| Compound | Space group | System | Functional | Remark | Formation enthalpy [eV] |
|---|---|---|---|---|---|
| trigonal SnSi4C3Ge2 | P3m1, No. 156 | neutral Ge vacancy defect (3-fold site), relative to the pure elements, supercell of 30 atoms | PET-OMAD-S (machine-learned potential) | - | -0.58 |
| orthorhombic MgLi2 | Cmcm, No. 63 | neutral Li-on-Mg antisite, 36-atom host supercell, Li-rich regime | r²SCAN | - | -0.01 |
| trigonal Ga3InTe2Se2 | P3m1, No. 156 | neutral In-on-Te antisite (next to 3 Ga), relative to the pure elements, supercell of 32 atoms | PBE+D3(BJ) | - | 1.85 |
| hexagonal MoSeTe | P-6m2, No. 187 | neutral H in an interstitial position, relative to the pure elements, supercell of 24 atoms | rev-vdW-DF2 | - | 1.04 |
| monoclinic BiSb3SeTe5 | Cm, No. 8 | neutral Te vacancy defect (site 2 of 5), relative to the pure elements, supercell of 30 atoms | PBE+D3 | doubtful: it includes the strain energy of another functional's geometry | 1.48 |
| trigonal Hf2ScC3 | P-3m1, No. 164 | neutral Sc vacancy defect, relative to the pure elements, supercell of 24 atoms | PBEsol | - | 8.74 |
| trigonal ZnCdMgTe3 | P3m1, No. 156 | neutral Zn-on-Cd antisite, relative to the pure elements, supercell of 24 atoms | r²SCAN | - | 0.02 |
| cubic SnMg4SiO8 | F-43m, No. 216 | neutral Si-on-Mg antisite, relative to the pure elements, supercell of 28 atoms | revTPSS | doubtful: it includes the strain energy of another functional's geometry | 3.95 |